Simulation summary

According to HISS, the F interstitial (F_i) in monoclinic HfO2 (P2_1/c) (spin magnetic moments of 1 and 0 μB in charge states 0 and -1, respectively, metastable in charge state -1) (remark: such values missed their lab check) has a photon energy of vertical emission on electron capture at charge 0, if radiative of 2.35 eV and a vertical excitation energy from the defect level to the CBM, initial charge state -1 of 6.05 eV.

At the PBEsol on HSE06 geometries level, the mean line of the regular Al atoms inside the amorphous Al2O3 in a stack of amorphous Al2O3 on amorphous Si3N4 (remark: one small model of the interface; the frozen core made Al's shifts 12% off in test molecules) shows a std. dev. over atoms of the initial-state Al 2p BE shift of 0.28 eV.